| crystal | system | functional | remark | E_B(Si 2p3/2) (adsorbate-free surface E_vac = 0, calibrated to one experimental line) [eV] | ΔE_B(Si 2p3/2) relative to the substrate line [eV] |
|---|---|---|---|---|---|
| clean Si(100)-p(2×2) surface with asymmetric dimers | surface Si atom (bonded to 3 Si, and to C of the adsorbate; 0.3 Å below the adsorbate-free surface's top heavy atom) beside reacted Si(OEt)4 (split into C6H15O3Si (on Si) and C2H5O (on Si)), coverage 0.85 × 10¹⁴ cm⁻² | HSE06 ΔSCF on r2SCAN+rVV10 geometries | its lab check passed, but had no case like this; other products may be lower | 104.73 | 0.43 |